According to r2SCAN+rVV10, wurtzite AlN alloyed with In at 8.33% of the cation sites (film orientation (0001), +2% biaxial strain, Al44In4N48 simulation cell, one quasi-random structure) has an ECN(Al) of 4.0, an average bond distance of Al to its bonded neighbors of 1.914 angstrom, an ECN(In) of 4.0, an average bond distance of In to its bonded neighbors of 2.127 angstrom, an ECN(N) of 3.9 and an average bond distance of N to its bonded neighbors of 1.922 angstrom.